crystal, space group, theory, interband ε2 (0.5 eV), interband ε2 (0.75 eV), interband ε2 (1 eV), interband ε2 (1.25 eV), interband ε2 (1.5 eV), interband ε2 (2 eV)
AgPtY2, No. 225, r²SCAN, 106, 38, 17, 11, 7.3, 3.2
InLa2Zn7, No. 115, r²SCAN, 58, 43, 28, 23, 16, 19
AlLaRu, No. 62, r²SCAN, 52, 43, 46, 43, 34, 25
MoIrP, Pnma, r²SCAN, 12, 16, 24, 29, 36, 29